Calculated properties

crystal, case, functional, remark, density of atomic contacts across the interface between film-side O and electrode-side Ir [per nm²], closest O(film)···Ir(electrode) contact [Å], mean interfacial bond length between film O and electrode Ir [Å], density of atomic contacts across the interface between film-side Hf and electrode-side Ir [per nm²], closest Hf(film)···Ir(electrode) contact [Å], mean interfacial bond length between film Hf and electrode Ir [Å]
a shorted capacitor of tetragonal (P42/nmc) HfO2 (100) between Ir(110) electrodes, "8 cation planes thick, clamped to the polar phase's lattice, pseudocubic indices, fourfold axis in the plane along the polar phase's long axis, fcc Ir strained to fit the film, abrupt single-domain model, at the wider of its two interfaces", r2SCAN+rVV10, not checked against measurements; the film reconstructed here, 7.6, 1.99, 2.04, 15.3, 2.78, 3.15